Calculated properties

Compound, Case, Functional, Remark, Principal ²⁷Al hyperfine coupling of smallest magnitude [MHz], Intermediate-magnitude principal value of the ²⁷Al hyperfine tensor [MHz], Largest-magnitude principal value of the ²⁷Al hyperfine tensor [MHz]
aluminium nitride (AlN), "Hf dopant on an Al site, charge 0, spin 1/2, about Cs symmetry, nucleus: Al with 4 N at 1.87 to 1.90 Å, 5.33 Å from the atom with the most spin, mean of 2 alike", DFT-HSE06, the isotropic part lacks core polarization, 23.1, 23.2, 26.7